DFT results

compound, space group, system, theory, remark, result
GaAuMg2Li4, "R3m, rhombohedral", "(11-20) surface, 9.2 Å slab", WC, -, work function 3.21 eV
Hf3N2, C2/m, -, r2SCAN, -, volume 13.8 Å³ per atom
AlBN2, Cm, "neutral B vacancy (site 2 of 2), under -0.5% of biaxial strain in the (001) plane (on the ordered crystal's own axes), 32-atom cell", RPBE, -, computed widest gap near the Fermi level 1.358 eV; computed gap between filled and empty levels 0.000 eV
w-boron nitride, "P63mc, hexagonal", "(10-10) surface, 6.6 Å slab", LDA, -, ionization potential 6.04 eV
Nb2AsPO10, P-4m2, -, PBE, -, density 4.097 g/cm³; mean distance to the nearest neighbour 1.663 Å; lattice constant a 6.615 Å; lattice constant c 4.184 Å; mean distance from P to its 4 nearest neighbours 1.555 Å
soda niter (sodium nitrate), -, "lithium-on-sodium substitution (Li_Na), on 1 of 8 sublattice sites", PET-MAD-S 1.6 (machine-learned potential), -, substitution energy 0.02 eV
stannite-type copper cobalt tin sulfide, -, "iron-on-cobalt substitution (Fe_Co), on 1 of 4 sublattice sites", r2SCAN, -, net spin moment of the cell 1 μB; largest spin moment on one atom 3.199 μB
Te5Se, "C2, monoclinic", "(100) surface, 5.8 Å slab", LDA, -, electron affinity 5.47 eV
LiCd, R-3m, -, r2SCAN, -, density of states within about 0.4 eV of the Fermi level 0.330 states/eV per atom
Al2Ga3In3N8, "P3m1, trigonal", "neutral indium-on-gallium antisite defect (In_Ga) (site 2 of 3), simulation box of 48 atoms", HSE06@PBE, -, computed widest gap near the Fermi level 1.493 eV; computed gap between filled and empty levels 1.493 eV
MnP-type tungsten phosphide, "Pnma, orthorhombic", "neutral missing tungsten atom (v_W), simulation box of 32 atoms", PBE, -, mean outward shift of the defect site's first shell of neighbours -0.095 Å; largest shift of a host atom 0.163 Å
Al3CuLa, -, "(100) film, roughly 8 Å in thickness, outermost Cu sites occupied by Co", PBEsol, -, density of states within about 0.2 eV of the Fermi level 0.698 states/eV per atom
cadmium tin arsenide, "R-3m, rhombohedral", "(11-20) surface, 8.0 Å slab", optB88-vdW, -, surface energy 0.56 J/m²
rutile hafnium oxide, "P42/mnm, tetragonal", "(110) surface, 13.8 Å slab", r2SCAN, -, mean distance to the nearest neighbour 2.011 Å; distance between the film's outermost nuclei 13.11 Å; shortest distance between two atoms 1.940 Å
Co3RuSi4, "R3, rhombohedral", "bismuth-on-silicon substitution (Bi_Si) (next to 5 Co, 2 Ru and 6 Si), dopant: Bi, 12.5%", PBE, -, density of states within about 0.4 eV of the Fermi level 0.489 states/eV per atom; spin polarisation near the Fermi level -13.84 %; net spin moment of the cell 1.009 μB; largest spin moment on one atom 0.458 μB
BiInIr, "F-43m, cubic", "(110) surface, 9.1 Å slab", PW91, -, work function 4.30 eV
VNbGa2Pb4O12, "I4/mmm, tetragonal", -, optB86b-vdW, doubtful: it includes the strain energy of another functional's geometry, energy of formation -1.98 eV per atom
GaAl2NP2, "P3m1, trigonal", "(11-20) surface, 5.5 Å slab", MS2, doubtful: it includes the strain energy of another functional's geometry, surface energy 0.84 J/m²
CuPtCo, "P3m1, trigonal", -, PBEsol, -, density of states within about 0.2 eV of the Fermi level 0.901 states/eV per atom; mean Fermi velocity 3.762 10⁵ m/s; spin polarisation near the Fermi level -62.51 %; largest spin moment on one atom 1.832 μB
BiNiPdSb, "P3m1, trigonal", -, PET-OMat-S (machine-learned potential), without LO-TO splitting, top optical phonon 204 cm⁻¹
GaAlP2, "P-4m2, tetragonal", -, PBE, -, highest zone-centre vibration of the computed cell 423.5 cm⁻¹; energy of mixing from AlP and GaP in the F-43m structure 3.082 meV/atom
Al2InN3, "Cm, monoclinic", "carbon-on-nitrogen substitution (C_N) (site 2 of 6), on 1 of 18 sublattice sites", SevenNet-0 (machine-learned potential), -, substitution energy 3.38 eV
Ge4SSe3, "Pm, monoclinic", "boron-on-germanium substitution (B_Ge) (site 3 of 4), on 1 of 16 sublattice sites", HSEsol, -, computed gap between filled and empty levels 0.598 eV; net spin moment of the cell 1 μB; largest spin moment on one atom 0.305 μB
TiZrHf4N4, "Pm, monoclinic", -, PET-MAD-S 1.6 (machine-learned potential), -, volume 13.6 Å³ per atom
ε-FeSi-type nickel monosilicide, -, "(001) surface, 8.9 Å slab", LDA, -, density of states within about 0.2 eV of the Fermi level 0.312 states/eV per atom
SnGa4SiO10, "Amm2, orthorhombic", "nitrogen-on-oxygen substitution (N_O) (site 2 of 6), dopant: N, 10%", PBEsol, -, computed widest gap near the Fermi level 0.976 eV; computed gap between filled and empty levels 0.151 eV
CdO, Fm-3m, "Li substituting for Cd, 1 in 16", r2SCAN, -, substitution energy 0.14 eV
SnHfS2Se2, "P2/m, monoclinic", -, r2SCAN+rVV10, -, bulk modulus 34 GPa
W2MoSi6, C2/m, "(100) surface, 5.9 Å film", PBEsol, -, work function 4.98 eV
HgCdSTe, "P3m1, trigonal", "(11-20) surface, 4.4 Å slab", HSE06, -, computed band gap 2.68 eV
carbon, "R-3m, rhombohedral", "sheet, 4-layer stack", LDA, -, cleavage energy 0.20 J/m²
SnMg3, -, "(0001) film, thickness ≈ 10 Å", PBE, doubtful, density of states within about 0.2 eV of the Fermi level 0.348 states/eV per atom